DFT results

Mn5O8 (C2/m)
functional: the learned potential PET-OMATPES
E(lowest other structure found) − E(crystal) from an ML potential at its own optimized geometries: 73 meV per atom

Pt2PaLu (Amm2)
functional: the learned potential PET-MAD
E(lowest other structure found) − E(crystal) from an ML potential at its own optimized geometries: -9 meV per atom

Ir3Zr5Hf (Fmmm)
functional: the learned potential PET-MAD
E(lowest other structure found) − E(crystal) from an ML potential at its own optimized geometries: 8 meV per atom

AuXeF7 (P1)
functional: the learned potential PET-MAD
E(lowest other structure found) − E(crystal) from an ML potential at its own optimized geometries: -1 meV per atom

α-NaAlO2 (R-3m)
functional: the learned potential PET-MAD
E(lowest other structure found) − E(crystal) from an ML potential at its own optimized geometries: -28 meV per atom